Simulation summary

compound  space group  case  functional  remark  result
ZnMg2O3  P-3m1, trigonal  -1% uniaxial deformation along [0001]  PET-OMAD-S (machine-learned potential)  -  frequency of the lowest Γ-point optical mode (negative values denote imaginary frequencies) 153.4 cm⁻¹
ordered Mg0.8Cd0.2O  R-3m, rhombohedral  -  MACE-MPA-0 (machine-learned potential)  -  frequency of the lowest Γ-point optical mode (negative values denote imaginary frequencies) 90.18 cm⁻¹
Cu2K2Cl3Br3  Cm, monoclinic  -  PET-OMat-S (machine-learned potential)  -  frequency of the lowest Γ-point optical mode (negative values denote imaginary frequencies) -61.02 cm⁻¹
GeSi5  P3m1  +0.75% biaxial strain in the (0001) plane  GGA-PBEsol  -  frequency of the lowest Γ-point optical mode (negative values denote imaginary frequencies) 82.92 cm⁻¹
HgSO4  F-43m  -  PBEsol+U  -  frequency of the lowest Γ-point optical mode (negative values denote imaginary frequencies) -146.6 cm⁻¹; one-third of the trace of the high-frequency dielectric tensor 2.330
Pb2SbI  P3m1, trigonal  -  PET-MAD-S 1.6 (machine-learned potential)  -  frequency of the lowest Γ-point optical mode (negative values denote imaginary frequencies) 46.96 cm⁻¹
ordered Sn0.25Si0.75O2  Immm, orthorhombic  -  r²SCAN  doubtful: two programs disagree under PBEsol  frequency of the lowest Γ-point optical mode (negative values denote imaginary frequencies) -48.02 cm⁻¹
alpha-WSi2  -  under biaxial strain of -1.5% in the (100) plane, other dimensions fixed  revPBE  -  frequency of the lowest Γ-point optical mode (negative values denote imaginary frequencies) 262.1 cm⁻¹